Calculated properties

near-interface Ga dangling bond (three N neighbours) with an extra Cl, SiO2 on polar-face Al0.25Ga0.75N, 0.5 Å into the Al0.25Ga0.75N from interface 1, the metal face, (0001), of Al0.25Ga0.75N against SiO2
functional: DFT-r2SCAN
remark: one site in one model; the site was built around H, so may be tight; a lower structure may be missing; the passivant also bonds to other atoms; not checked against measurements
passivation reaction energy relative to Cl2 molecules, with the Fermi level at Al0.25Ga0.75N midgap (negative if exothermic): -2.28 eV
passivation energy using HCl, liberating 1/2 H2, negative when exothermic, with EF at gap centre of Al0.25Ga0.75N: -1.31 eV